Simulation summary

Ru(0001) with a quarter monolayer of atomic oxygen adsorbed at hcp hollows in a (2×2) arrangement, surface O atom (bonded to 3 Ru, and to Hf of the adsorbate; 0.1 Å above the adsorbate-free surface's top heavy atom) beside intact adsorbed Hf(NEt2)4, coverage 0.57 per nm² by r2SCAN+rVV10 => shortest bond length O-Ru 2.07 Å, longest bond length O-Ru 2.08 Å, bond length O-Hf (to the adsorbate) 2.28 Å